Simulation summary

## splitting of surface-bound Ta(CH<sub>3</sub>OH)(CH<sub>3</sub>O)<sub>3</sub>(NH) into surface-bound Ta(CH<sub>3</sub>O)<sub>3</sub>(NH) and CH<sub>3</sub>OH on the nitrogen-terminated (10-11) face of the epsilon phase of TaN
rev-vdW-DF2 results
Ta-O distance in the transition state (breaking bond): 3.40 Å
magnitude of the transition state's imaginary frequency (rigid slab): 100 cm-1
net Bader charge on the adsorbate in the transition state: -0.59 e
zero-point correction to the forward barrier: -0.05 eV